Computed values

Within r²SCAN shifted to the HSE06 gap with spin–orbit coupling, CaYbH2Cl2 (P4mm, no. 99) is found to have a refractive index at 589 nm (across c) of 2.33 and a refractive index at 589 nm (along c) of 2.10.

Within r²SCAN+rVV10 shifted to the HSE06 gap, Cs3Sn2Br4Cl3 (Immm, no. 71) is found to have a refractive index at 589 nm (along a) of 2.23, a refractive index at 589 nm (along b) of 2.75 and a refractive index at 589 nm (along c) of 2.17.

KAgYCl6 (C2) was studied in r²SCAN+rVV10 shifted to the HSE06 gap, where its refractive index at 589 nm (at 38° from a) equals 1.62, its refractive index at 589 nm (at 42° from c) equals 1.95 and its refractive index at 589 nm (along b) equals 2.11.

SbS8Cl3 (P-1, no. 2) was studied in r²SCAN+rVV10 shifted to the HSE06 gap, where its refractive index at 589 nm (at 42° from b) equals 2.06, its refractive index at 589 nm (at 55° from a) equals 2.35 and its refractive index at 589 nm (at 36° from a) equals 2.40.

C12H11BrN2O2 (P-1, no. 2) was studied in r²SCAN+rVV10 shifted to the HSE06 gap, where its refractive index at 589 nm (at 21° from b) equals 1.54, its refractive index at 589 nm (perpendicular to the bc plane) equals 1.84 and its refractive index at 589 nm (at 29° from c) equals 2.29.

Within r²SCAN+U shifted to the HSE06 gap, Rb2Co2PaO6 (Cm, no. 8) is found to have a refractive index at 589 nm (perpendicular to the ab plane) of 1.91, a refractive index at 589 nm (along a) of 2.11 and a refractive index at 589 nm (along b) of 2.11.

Within r²SCAN shifted to the HSE06 gap, Ba3Al2N4 (C2/c) is found to have a refractive index at 589 nm (along b) of 2.55, a refractive index at 589 nm (at 24° from c) of 2.57 and a refractive index at 589 nm (at 21° from a) of 2.72.

C14H12O8SZn (P2/c, no. 13) was studied in r²SCAN+rVV10 shifted to the HSE06 gap, where its refractive index at 589 nm (along b) equals 1.75, its refractive index at 589 nm (at 45° from c) equals 1.84 and its refractive index at 589 nm (at 19° from a) equals 1.92.

Within r²SCAN shifted to the HSE06 gap, Ba3In2TeO9 (P-3m1, no. 164) is found to have a refractive index at 589 nm (across c) of 2.06 and a refractive index at 589 nm (along c) of 2.10.

Within r²SCAN+U shifted to the HSE06 gap, CuCr2PaO8 (I-4m2, no. 119) is found to have a refractive index at 589 nm (across c) of 3.64 and a refractive index at 589 nm (along c) of 3.14.

Ra2AgF6 (Cmce, no. 64) was studied in r²SCAN shifted to the HSE06 gap, where its refractive index at 589 nm (along a) equals 1.71, its refractive index at 589 nm (along b) equals 1.80 and its refractive index at 589 nm (along c) equals 1.86.

RbCuCdS2 (Cmme, no. 67) was studied in r²SCAN+rVV10 shifted to the HSE06 gap, where its refractive index at 589 nm (along a) equals 2.27, its refractive index at 589 nm (along b) equals 2.24 and its refractive index at 589 nm (along c) equals 2.26.

CsRbNpF6 (P-31c) was studied in r²SCAN shifted to the HSE06 gap, where its refractive index at 589 nm (across c) equals 1.42 and its refractive index at 589 nm (along c) equals 1.41.

NaCr(SeO4)2 (C2/m, no. 12) was studied in r²SCAN shifted to the HSE06 gap, where its refractive index at 589 nm (perpendicular to the bc plane) equals 1.77, its refractive index at 589 nm (along b) equals 1.79 and its refractive index at 589 nm (along c) equals 1.81.

Rb2Np3ZrO12 (R-3m, no. 166) was studied in r²SCAN shifted to the HSE06 gap, where its refractive index at 589 nm (across c) equals 2.07 and its refractive index at 589 nm (along c) equals 2.05.

Within r²SCAN shifted to the HSE06 gap with spin–orbit coupling, TlHIBr (R3m, no. 160) is found to have a refractive index at 589 nm (across c) of 1.96 and a refractive index at 589 nm (along c) of 2.19.

Within r²SCAN+rVV10 shifted to the HSE06 gap, C22H18O6 (C2, no. 5) is found to have a refractive index at 589 nm (along b) of 1.66, a refractive index at 589 nm (at 9° from a) of 1.97 and a refractive index at 589 nm (nearly perpendicular to the ab plane) of 2.15.

C15H12Cl2N2O2 (P-1) was studied in r²SCAN+rVV10 shifted to the HSE06 gap, where its refractive index at 589 nm (at 23° from a) equals 1.55, its refractive index at 589 nm (nearly perpendicular to the ac plane) equals 1.97 and its refractive index at 589 nm (at 13° from c) equals 2.36.

BaAs (P-62m, no. 189) was studied in r²SCAN+rVV10 shifted to the HSE06 gap, where its refractive index at 589 nm (across c) equals 2.74 and its refractive index at 589 nm (along c) equals 3.48.

Within r²SCAN shifted to the HSE06 gap, NaLi2Mg2SbO6 (C2/m) is found to have a refractive index at 589 nm (nearly perpendicular to the ab plane) of 1.73, a refractive index at 589 nm (at 3° from a) of 1.75 and a refractive index at 589 nm (along b) of 1.77.

Within r²SCAN+rVV10 shifted to the HSE06 gap, FeH3C4PO4 (Cc, no. 9) is found to have a refractive index at 589 nm (at 22° from a) of 1.86, a refractive index at 589 nm (at 39° from c) of 1.90 and a refractive index at 589 nm (along b) of 1.90.

GaCl2F (Pnna, no. 52) was studied in r²SCAN+rVV10 shifted to the HSE06 gap, where its refractive index at 589 nm (along a) equals 1.68, its refractive index at 589 nm (along b) equals 1.63 and its refractive index at 589 nm (along c) equals 1.59.

Na6BeO4 (P6_3mc, no. 186) was studied in r²SCAN shifted to the HSE06 gap, where its refractive index at 589 nm (across c) equals 1.68 and its refractive index at 589 nm (along c) equals 1.65.

AgP3O9 (C222_1, no. 20) was studied in r²SCAN shifted to the HSE06 gap, where its refractive index at 589 nm (along a) equals 1.04, its refractive index at 589 nm (along b) equals 1.22 and its refractive index at 589 nm (along c) equals 2.90.

Within r²SCAN+rVV10 shifted to the HSE06 gap, UTeO5 (uranyl tellurite) (Pbcm, no. 57) is found to have a refractive index at 589 nm (along a) of 2.14, a refractive index at 589 nm (along b) of 2.12 and a refractive index at 589 nm (along c) of 2.24. Experimentally, UTeO5 (schmitterite, Pca21) has a refractive index of 2.05 (at 589 nm, middle principal value).

NaYZnCl6 (P-31c, no. 163) was studied in r²SCAN+rVV10 shifted to the HSE06 gap, where its refractive index at 589 nm (across c) equals 1.79 and its refractive index at 589 nm (along c) equals 1.76.

Sr2Ca2Bi2S (I4/mmm) was studied in r²SCAN shifted to the HSE06 gap with spin–orbit coupling, where its refractive index at 589 nm (across c) equals 3.54 and its refractive index at 589 nm (along c) equals 3.70.

Within r²SCAN+U shifted to the HSE06 gap, BaMn2O3 (Immm, no. 71) is found to have a refractive index at 589 nm (along a) of 2.10, a refractive index at 589 nm (along b) of 2.08 and a refractive index at 589 nm (along c) of 2.12.

Within r²SCAN+rVV10 shifted to the HSE06 gap, BaCaCdSe3 (Cmcm, no. 63) is found to have a refractive index at 589 nm (along a) of 2.54, a refractive index at 589 nm (along b) of 2.53 and a refractive index at 589 nm (along c) of 2.53.

Na2TlAcBr6 (R3, no. 146) was studied in r²SCAN+rVV10 shifted to the HSE06 gap, where its refractive index at 589 nm (across c) equals 1.88 and its refractive index at 589 nm (along c) equals 1.86.

Within r²SCAN shifted to the HSE06 gap, Na4Nd3TmS8 (R-3m, no. 166) is found to have a refractive index at 589 nm (across c) of 2.40 and a refractive index at 589 nm (along c) of 2.25.

Within r²SCAN+rVV10 shifted to the HSE06 gap, beta-technetium trichloride is found to have a refractive index at 589 nm (at 8° from c) of 2.40, a refractive index at 589 nm (nearly perpendicular to the bc plane) of 3.32 and a refractive index at 589 nm (along b) of 4.57.